Crystal, Symmetry, experiment, Theory, Refractive index in HSE06, Birefringence in HSE06
tetragonal Al3Be2BS8, "P-4, tetragonal", -, "HSE06, on the structure from r2SCAN, of the electrons alone, at long wavelengths", 2.192, 0.011
Cs2Sc(HPO3)2Cl, P-3m1, -, "HSE06, on the structure from r2SCAN, of the electrons alone, at long wavelengths", 1.601, 0.054
monoclinic VTiCrO6, "Pc, monoclinic", -, "HSE06, on the structure from r2SCAN+U, of the electrons alone, at long wavelengths", 2.525, 0.308
n = 2 Ruddlesden–Popper Ti2Sr3O7, -, -, "HSE06, on the structure from r2SCAN, of the electrons alone, at long wavelengths", 2.123, 0.026
BiIn2S4, P4/nnc, -, "HSE06, on the structure from r2SCAN, of the electrons alone, at long wavelengths", 2.455, 0.003
rhombohedral Sb2S3, "R-3m, rhombohedral", "Sb2S3 (Pnma): refractive index = 3.308 (at 1550 nm, crystalline state, ellipsometry); Sb2S3 (stibnite, Pnma): size of the birefringence = 0.61 (single crystal, at 610 nm, difference of two measured principal indices)", "HSE06, on the structure from r2SCAN+rVV10, of the electrons alone, at long wavelengths", 3.822, 1.220
orthorhombic LiTiO5P, "Pnma, orthorhombic", -, "HSE06, on the structure from r2SCAN, of the electrons alone, at long wavelengths", 1.833, 0.151